Computed values

Calculations on one Ar atom in amorphous Si52N56H16 (a model of Si-rich SiN:H at 13 at.% H concentration) with r2SCAN+rVV10 (remark: not checked against measurements; the glass is a bond-switching model) yield an insertion energy at the most favorable site (from the gas phase, negative when bound, median across 5 cells) of -0.03 eV and a zero-point-corrected solution energy at the lowest-energy site (gas-phase reference, negative when bound, median over 5 cells) of -0.01 eV.
Calculations on a single Al adatom on Al(111) with W in a quarter of its top layer with transition-state theory on r2SCAN+rVV10 (remark: not checked against measurements; the added element's arrangement is assumed) yield an adatom hop rate per path along the easy diffusion direction at 25 °C of 14 s⁻¹, an adatom hop rate per path along the easy diffusion direction at 100 °C of 2800 s⁻¹, an adatom hop rate per path along the easy diffusion direction at 250 °C of 1.2e+06 s⁻¹ and an adatom hop rate per path along the easy diffusion direction at 400 °C of 3.3e+07 s⁻¹.
Calculations on an O atom (bonded to 1 In, 1 Ga and 1 Zn; to 1 In, 1 Ga and 2 Zn without the defect; 3.72 Å from the defect) at interstitial H (charge +1; as a hydroxyl; nearest metals Zn at 2.3 Å, Zn at 2.5 Å, Ga at 2.7 Å, Ga at 3.0 Å and In at 3.0 Å) in InGaZnO4 quenched into the amorphous state at 270 K ps⁻¹ with LAK on r2SCAN geometries (remark: such values missed their lab check; a learned potential made the glass) yield a ¹⁷O C_Q of 3.08 MHz.
With CCSD(T)//ωB97X-D3(BJ), we obtain for the gas-phase dissociative electron attachment e⁻ + CrO2H(NMe2) → Cr(O)H(NMe2)⁻ + O (remark: not checked against measurements; a large triples correction) a thermochemical reaction threshold ΔE(0 K) of 4.48 eV.
Calculations on the reaction Ru(Me-amd)2(CO)2* → Ru(CH3NC(CH3)NCH2)(Me-amd)(CO)2* + H* on Al-terminated RuAl(100) precovered with 4.3 C2H5 per nm² (1.61 nm² cell, Me-amd: N,N'-dimethylacetamidinate) with optB88-vdW//rev-vdW-DF2 (remark: the same calculation in rev-vdW-DF2 missed its lab check on clean surfaces' barriers) yield an activation energy from the adsorbed reactant of 1.60 eV and an E_TS − E(gas-phase reactant) of 0.32 eV.
With RPBE ΔSCF on r2SCAN+rVV10 geometries, we obtain for a surface Ti atom (bonded to 7 Si, and to F of the adsorbate; 0.1 Å above the adsorbate-free surface's top heavy atom) beside reacted SF4 (split into S (on Si and Ti), 3 × F (on Ti) and F (on Si and Ti)) on bare TiSi2 (001) substrate (C54 phase) (surface coverage 0.64 nm⁻²) (remark: its lab check passed, but had no case like this; the thin slab distorts; the surface is metastable, as it has a lower form; its calibration, in a metal, may not carry over; other products may be lower) a Ti 2p3/2 BE (vs. E_F, one-point calibration to experiment) of 454.48 eV.
With r2SCAN+rVV10 on rescaled r2SCAN geometries, we obtain for the bound Cl–vacancy pair, with the vacancy on the Zr site, in orthorhombic ZrSi2 in Cmcm (Cl surrounded by 3 Zr and 7 Si, with matrix Si pushed off the regular sites) (remark: not checked against measurements) a binding energy E_b between the vacancy and the Cl interstitial (zero-point vibrations omitted, positive if binding is favourable) of 2.30 eV and a zero-point-corrected vacancy binding energy E_bind of interstitial Cl (ZPE from r2SCAN, positive when binding is favorable) of 2.31 eV.
With HISS, we obtain for a (V_S + 2H) defect near the interface of amorphous HfO2 with a WS2 monolayer (z = 1.5 Å into the WS2 monolayer, with z = 0 at interface 1) (remark: one site in one model; the passivant doesn't stay bonded at the defect; its depth differs with its charge; not checked against measurements) a binding energy (positive if bound) relative to 2 free H atoms (Fermi level at the VBM of monolayer WS2) of 8.69 eV and a binding energy (positive if bound) relative to 2 free H atoms (Fermi level at mid-gap of monolayer WS2) of 6.54 eV.
With LAK on r2SCAN geometries, we obtain for an O atom (bonded to 2 Ga and 1 Zn at 1.83 to 1.91 Å) in amorphous Ga-Zn oxide (Ga:Zn = 2:1) (defect-free, quenched sample 6) (remark: such values missed their lab check; a learned potential made the glass) a ¹⁷O C_Q of 5.08 MHz.
With transition-state theory on r2SCAN+rVV10, we obtain for the reaction ZnEt2 → ZnEt* + Et* (dissociative adsorption) on clean RuO2(110) (1.18 nm² surface cell) (remark: this method missed its lab check on barriers; a lower path may exist; r2SCAN+rVV10's magnetism here may be an artefact) a log10(k/s⁻¹) from the adsorbed state at 100 °C of 10.4, a log10(k/s⁻¹) from the adsorbed state at 200 °C of 10.7, a log10(k/s⁻¹) from the adsorbed state at 300 °C of 10.9 and a log10(k/s⁻¹) from the adsorbed state at 400 °C of 11.0.
Calculations on the etch step *InCl + HCl(g) → *InCl-Cl + H (on 1 P), where Cl is shared with In (HCl splitting its H-Cl bond; once the site has reacted with 1 HCl) on clean InP(110) (1.47 nm² surface cell) with RPBE//r2SCAN+rVV10 (remark: not checked against measurements) yield an adsorption energy before reaction (negative if bound) of -0.26 eV.
Calculations on polar orthorhombic (Pca21) Hf0.5Zr0.5O2 with Sr on 6.25% of the cation sites and compensating vacancies on 3.12% of the O sites ((111) film at +2% biaxial strain, one quasi-random Hf15Zr15Sr2O62 cell, lowest unconstrained path found for polarization reversal in 32 formula units) with r2SCAN+rVV10 yield a V/N_cation at the transition state of 34.54 Å^3 and a calculated band gap E_g (at the transition state) of 4.31 eV.
With r2SCAN ΔSCF on r2SCAN+rVV10 geometries, we obtain for an Al atom (in C2H6Al; bonded to 2 C, and to Cl of the surface) of reacted AlMe3 (split into C2H6AlCl (with Cl from the slab, with no bond to the surface) and CH3 (on Si)) on α-cristobalite SiO2(101) slab with a surface Cl density of 4.9 atoms/nm² (surface coverage 0.61 nm⁻²) (remark: its lab check passed, but had no case like this; its calibration, in a metal, may not carry over; other products may be lower) an Al 2p3/2 core-level binding energy (CLBE, from the surface's pre-adsorption vacuum level, aligned to one measured peak) of 79.37 eV.
With rev-vdW-DF2, we obtain for the band of the Hf-O stretch of O bonded to Hf and three La (mixed with the skeletal bend at La bonded to eight O; one mode per cell) at the reacting site after the step O-HfCl3* + H2O → O-HfCl2(OH)* + HCl (earlier: HfCl4 binds at O-H and loses Cl as HCl) on hydroxylated hexagonal La2O3(0001) surface with 10.0 OH/nm² (cell area 1.2 nm²) (remark: not checked against measurements; one of several forms of this termination; the product may have lower forms) an out-of-plane IR intensity per cell of 4.6 km/mol.
With r2SCAN on HSE06 geometries, we obtain for platinum on a lattice site in Ge (at the measured lattice, charge +1, spin 1/2, about C3v symmetry, nucleus: Ge with 4 Ge at 2.45 Å, 6.14 Å from the atom with the most spin, mean of 3 alike) (remark: sensitive to the k-mesh) a Voronoi spin population of the atom of 0.025 electrons.
Calculations on H_i near the SiO2/Si(001) interface, biaxially stretched by 1.5% (host a-SiO2, depth from interface 1: 1.2 Å, bonded neighbors: 1 Si at q = +1, 1 H at q = -1) with TASK (remark: one site in one model; one charge is only metastable; includes a wider rearrangement of the stack; its rebonding leaves an atom further out short of a bond; the H stays a proton, with its electrons on the stack's own atoms; the same calculation in HSE06 missed its lab check) yield a (+1/0) charge transition level above the Si VBM of 1.12 eV.
Calculations on the reaction MoOCl3* → MoOCl2* + Cl* on Mo(110) precovered with 3.6 C2H5 per nm² (1.12 nm² cell) with r2SCAN+rVV10//rev-vdW-DF2 (remark: the same calculation in rev-vdW-DF2 missed its lab check on clean surfaces' barriers; it may split as it lands; the layer rearranges into a higher form than its reference, and a lower one may exist; further bonds break past the saddle) yield an activation energy from the adsorbed reactant of 0.22 eV.
Calculations on a single Mn adatom on bare NiSi(010), in the setting Pnma, whose b is the shortest axis with transition-state theory on r2SCAN+rVV10 (remark: this method missed its lab check on barriers; the thin slab distorts; the surface is metastable, as it has a lower form) yield an adatom hop rate per path along the easy diffusion direction at 25 °C of 0.066 s⁻¹, an adatom hop rate per path along the easy diffusion direction at 100 °C of 39 s⁻¹, an adatom hop rate per path along the easy diffusion direction at 250 °C of 56000 s⁻¹ and an adatom hop rate per path along the easy diffusion direction at 400 °C of 3.2e+06 s⁻¹.
Calculations on gaseous Co(SiHCl2)Cl with PBE0-D3(BJ)//ωB97X-D3(BJ) (remark: a ground state's spin is unsure) yield a ΔE(doublet − quartet) of 28.1 kJ mol⁻¹.
Calculations on polar orthorhombic ZrO2 whose cation sites are 6.25% La and 6.25% Sc, with 3.12% of the O sites vacant to compensate (fully relaxed, single Zr28La2Sc2O62 SQS) with LDA (remark: not checked against measurements; a more distorted form of the stress-free polar phase is lower) yield a cell parameter a of 5.223 Å, a cell length b of 5.041 Å and a cell parameter c of 5.088 Å.
Calculations on the AlH3Cl + NiCl → AlH2Cl + NiHCl reaction with all species adsorbed on Al-terminated Ni2Al3(10-11) with harmonic transition-state theory on RPBE//rev-vdW-DF2 yield a log10 of the forward reaction rate per site in s⁻¹ at unit coverages and 200 °C of 7.7, a log10 of the forward reaction rate per site in s⁻¹ at unit coverages and 300 °C of 8.7, a log10 of the forward reaction rate per site in s⁻¹ at unit coverages and 400 °C of 9.3 and a log10 of the reverse rate constant in s⁻¹ at 300 °C, per site at unit coverages of 8.9.
With GGA-PBEsol, we obtain for the band of the torsion of OH bonded to Si (one mode per cell) at the reacting site before the step O-H* + O-MoO2Cl* → (O)2MoO2* + HCl (earlier: MoO2Cl2 binds at O-H and loses Cl as HCl) on silicon (100)-(2×1) surface with one OH group and one hydrogen atom per dimer and the groups lined up on one side of the row (cell area 1.2 nm²) (remark: not checked against measurements; another conformer than in r2SCAN+rVV10) an out-of-plane IR intensity per cell of 0.6 km/mol.
With harmonic transition-state theory on r2SCAN+rVV10//rev-vdW-DF2, we obtain for the reaction Ni(tmeda)Cl2* + Al(CH3)2* → Ni(tmeda)Cl* + Al(CH3)2Cl* on Ni(111) (tmeda: tetramethylethylenediamine) (remark: the same calculation in rev-vdW-DF2 missed its lab check on barriers; a bond is so stretched that an adsorbate may be little more than its pieces; a pose with a barely broken bond is lower; the path may rise further; only an estimate, as no saddle converged) a log10 of the reverse rate constant in s⁻¹ at 300 °C, per site at unit coverages of 5.2.
With LAK on r2SCAN geometries, we obtain for a Ga atom (neighbours O at 1.82, 1.97, 2.06 and 2.09 Å; H at 1.57 Å; nearest metal Ga at 3.12 Å; 1.57 Å from the defect) at an O vacancy holding one H (charge -1; as H on metal; the missing O was bonded to 3 Ga; nearest metals Ga at 1.4 Å, Ga at 1.7 Å, Ga at 2.1 Å, Ga at 3.1 Å and Ga at 3.5 Å) in amorphous Ga2O3 (a-Ga2O3) (remark: such values missed their lab check; a learned potential made the glass; metals trap two of the electrons) a quadrupole interaction constant C_Q of the ⁷¹Ga nucleus of -47.4 MHz and a quadrupole asymmetry parameter η of 0.20.